near-interface Si_C defect in SiO2/4H-SiC(1-100), 2.1 Å into the 4H-SiC from interface 2, at a site bonded to 4 Si by HISS (remark: one site in one model; shallow levels aren't counted; includes a wider rearrangement of the stack; its rebonding leaves an atom further out short of a bond; its depth differs with its charge) -> most stable defect charge state at the valence-band edge of 4H-SiC 4 e, lowest-formation-energy charge state at the 4H-SiC conduction band minimum 0.00 e